Formula & Space group & Method & Theoretical direct band gap [eV] \\
\hline
Na₄CaSb₂ & R3̄m, no. 166 & HSE06 & 1.40 \\